First-principles data

| compound | space group | case | theory | magnetic moment [Bohr magnetons per atom] |
|---|---|---|---|---|
| Cl5 F1 Mo1 Na2 | Cm, no. 8 | - | DFT-HSE06 | 0.22 |
| TbTiSi | P4/nmm | - | DFT-r2SCAN | 2.46 |
| Cl2 Co1 O8 | R-3, no. 148 | atomically thin sheet, layer number N = 1 | r²SCAN+SOC | 0.27 |
| CrSCl (chromium sulfide chloride) | Pmmn, no. 59 | - | vdW-DF | 1.00 |